Q: What does HSE06 give for NbTi3C3N in Amm2?
A: The calculated energy band gap is 0.00 eV.

Q: What does SevenNet-0 (machine-learned potential) give for ZnHg3S3Te in Pm (fixed Cd3ZnS3Te cell)?
A: The lowest zone-centre optic mode frequency (negative when imaginary) is 23.66 1/cm.

Q: What does PBE0-1/3 give for magnesium gallate (MgGa2O4) in Cmcm?
A: The Hill-averaged shear modulus G_H is 97.35 GPa, the isotropic Young's modulus in the Voigt–Reuss–Hill (VRH) scheme is 253.1 GPa, the frequency of the highest optical mode at Γ in the computed cell is 743.8 1/cm, the Poisson's ratio (Hill) is 0.300, the polycrystalline longitudinal elastic wave velocity v_l is 7.636 km/s and the transverse acoustic velocity v_T in polycrystalline form is 4.081 km/s.

Task: estimate the r²SCAN+rVV10 result for Rh3CoS8 in R-3m.
Answer: ΔH_f -0.44 eV atom⁻¹

Task: estimate the PET-OMat-S (machine-learned potential) result for Ru2YSb2 in I4/mmm.
Answer: volume 21.3 Å3/atom

Q: What does WC give for SnSc2 in P63/mmc?
A: The ΔH_f is -0.64 eV atom⁻¹.

Q: What does PET-OMat-S (machine-learned potential) give for magnesium indium selenide (MgIn2Se4) in I-42m?
A: The isotropic average of the lattice thermal conductivity tensor at 300 K is 5.091 W m-1 K-1, the lattice thermal conductivity κ_⊥ (normal to c) at 300 K is 5.530 W m-1 K-1, the lattice thermal conductivity parallel to c (300 K) is 4.211 W m-1 K-1 and the average κ_L at 300 K (isotopically pure) is 5.174 W m-1 K-1.

Task: estimate the r2SCAN result for WTaSi2C4 in P3m1.
Answer: average DOS within approximately ±0.2 eV of the Fermi level 0.285 states/eV per atom

Q: What does SevenNet-l3i5 (machine-learned potential) give for VMo2WC4 in Pmm2?
A: The incompressibility is 363 GPa.

Task: estimate the LDA result for InCaSiH in P3m1.
Answer: incompressibility 55 GPa

Q: What does HSE06 give for GaSc2N3 in I4/mmm (+2% equibiaxial strain in (001))?
A: The volume is 11.1 Å3/atom.

Q: What does MS2 give for Ga3CdCa in I-4m2?
A: The average DOS within approximately ±0.2 eV of the Fermi level is 0.216 states/eV per atom.

Task: estimate the HSE06+D3(BJ) result for Nb3Te2 in I4/mmm (+2% equibiaxial strain in (001)) (remark: without LO-TO splitting).
Answer: highest phonon wavenumber at q = 0 (without LO–TO splitting) 291 1/cm

Q: What does SevenNet-l3i5 (machine-learned potential) give for CuKO in I4/mmm (-3% equibiaxial strain in (001)) (remark: without LO-TO splitting)?
A: The highest phonon wavenumber at q = 0 (without LO–TO splitting) is 606 1/cm.

Task: estimate the PBEsol result for Mn2P in P4/nmm (on the lattice of Mn2As).
Answer: average DOS within approximately ±0.2 eV of the Fermi level 0.599 states/eV per atom, spin polarization near E_F -37.36 % and maximum site-projected spin moment 3.018 μ_B
Measurements on unstrained Mn2P (hexagonal, P-62m) find an ordered moment of 1.68 μB (for Mn, 4.2 K, Mn II site).

Task: estimate the PET-OMAD-S (machine-learned potential) result for CaCs2Se2 in Ibam.
Answer: lowest zone-centre optic mode frequency (negative when imaginary) 29.33 1/cm